Simulation summary

NiSiTh [I41md]; r²SCAN; density 9.09 g/cm³; energy above competing phases -36 meV/atom; cohesive energy 5.92 eV/atom; states at Fermi level 0.77 per eV per atom
(103)-oriented Ba2SiSn3Zn4 surface [P4mm]; r²SCAN; adsorption energy of whole CH4 in r2SCAN -0.15 eV
Er2CuGa3 [P3m1]; r²SCAN; density 8.81 g/cm³; energy above competing phases -12 meV/atom; states at Fermi level 0.16 per eV per atom
As4MgSi2Zn [I-4]; HSEsol; calculated band gap 1.7 eV
AlW3 [Pm-3n]; r²SCAN; energy of the cheapest swap of two unlike atoms 2.02 eV
quadruple perovskite Cu3Mn4O12Tm; r²SCAN; bulk modulus 234 GPa
(010)-oriented MoRe2Ti3 surface [Cmmm]; r²SCAN; surface energy 2.6 J/m²
Sr2La8Si5CO26 [P1]; HSE; calculated band gap 6.5 eV
La6TaO12 [R-3]; r2SCAN+rVV10; density 6.62 g/cm³; energy above competing phases 56 meV/atom; cohesive energy 7.15 eV/atom; states at Fermi level 0.51 per eV per atom
(112)-oriented GeHfPt surface [Pnma]; GGA-PBEsol; surface energy 1.8 J/m²
BiCuS [Pnma]; r²SCAN; volume 24 Å³ per atom
Ca2CeO4 [Pbam]; G0W0@r2SCAN; calculated excess of the least direct gap over the band gap by G0W0, before the exciton 0.13 eV
chalcopyrite AlCuS2; HSE06 with spin-orbit coupling where it matters, at 300 K; density-of-states mass of the holes in HSE06 1.19 mₑ
(111)-oriented C15 Ir2La surface; RPA, on RPBE's structures; adsorption energy of CO in the RPA -2.41 eV
Bi2CdO4 [I41/amd]; r²SCAN; density 7.96 g/cm³; energy above competing phases -6 meV/atom; cohesive energy 3.71 eV/atom
Au4LaPd2 [I4/mmm]; r²SCAN; volume 19 Å³ per atom